First-principles data

BaSnF6 (space group Fm-3m) / HSE06 / computed electronic band gap: 8.14 eV
Al2GaRu3 (space group Cmmm) / r²SCAN / heat of formation: -0.59 eV atom⁻¹
In7P3As3Sb (space group Imm2), neutral point defect v_In (site 5 of 7), pure-element reservoirs, 28-atom supercell / MS-PBEl (remark: doubtful: it includes the strain energy of another functional's geometry) / energy of formation: 3.88 eV
ZnMg3Ca2 (space group P63/mmc), (10-10) surface plane, t_film = 5.3 Å / LDA / N(E) within ~0.2 eV of EF: 0.878 states/eV per atom